Compound; Symmetry; Case; Functional; Remark; Result
Mn₂TiS₆; -; neutral S monovacancy (next to 3 Mn) in a sheet, 27-atom cell; r²SCAN; -; "thickness t measured between outermost atomic centres 2.894 Å; average nearest-neighbor outward relaxation at the defect site 0.168 Å; maximum change in position of a host atom 0.169 Å"
HfPtGe; P-62m; (10-10) surface, 17.4 Å film; r2SCAN+SOC; -; calculated Eg 0.0 eV
Al₂S₂Se; C2/m, no. 12; 2D slab, 4 layers; HISS; -; CBM effective mass 0.65 m_0
In₆La₅Sr; Immm, no. 71; -; PBEsol; -; N(E) within ~0.4 eV of EF 0.771 states/eV per atom
GaPt₄Sc₅; P4/mmm, no. 123; neutral antisite Pt on the Sc sublattice (next to 8 Pt and 6 Sc), 40-atom cell, from the pure elements; r²SCAN; doubtful; energy of formation 0.8 eV
Pt2Au13; P-1; neutral Pt interstitial, 30-atom cell; PBEsol; -; N(E) within ~0.4 eV of EF 0.372 states/eV per atom
Pb₄CuMg₇; Imm2, no. 44; close pair; SevenNet-l3i5 (machine-learned potential); -; pair interaction energy (negative = attractive) 0.002 eV
PdZrSi; Pnma, no. 62; neutral antisite Pd on the Zr sublattice, 24-atom cell; r²SCAN; -; calculated occupied-unoccupied gap 0.000 eV